Simulation summary

At the PBE level, hexagonal RhPtCu₆ (space group P6̄m2, #187) ((101̄0) in-plane biaxial strain of -1%) shows a density of states within about 0.2 eV of the Fermi energy of 0.565 states/eV per atom, a strain energy of 1.421 meV per atom and a half-trace of the in-plane stress tensor (compression negative) of -1.870 GPa.
According to r2SCAN, cubic LiAg₂Sb (space group Fm3̄m, #225) has a density of states within about 0.2 eV of the Fermi energy of 0.092 states/eV per atom.